First-principles data

| Compound | Symmetry | Functional | Pressure derivative of the band gap [meV/GPa] | Calculated V(dE_g/dV) [eV] | Calculated volume deformation potential of the minimum direct band gap [eV] | Inverse volume compressibility [GPa] |
|---|---|---|---|---|---|---|
| NbCa₅N₅ | Cm, no. 8 | r²SCAN | -2.6 | 0.24 | 0.47 | 92.5 |